First-principles data

The reaction Hf(NMe2)4 → C8H23HfN4* + H* (by C-H scission; Hf(NMe2)4 = tetrakis(dimethylamido)hafnium) at a full inhibitor layer of methanesulfonic acid (bound by MeSO3H → CH3SO3* + ½ H2; 5.7 per nm²), less one molecule per cell, on clean Ru(0001) (1.57 nm² cell) was studied in optB88-vdW//r2SCAN+rVV10 (remark: not checked against measurements; a product has no bond to the surface, and might desorb; the inhibitors move aside, over an unknown barrier), where its ΔE, separated reactants → adsorbed products equals -1.64 eV.
the reaction MoI₂* + H* → MoI* + HI* on the Mo(110) surface was studied in optB88-vdW//rev-vdW-DF2 (remark: this method puts whole depositions too far uphill; a bond is so stretched that an adsorbate may be little more than its pieces), where its energy change of the surface reaction, each species adsorbed on its own equals 2.36 eV.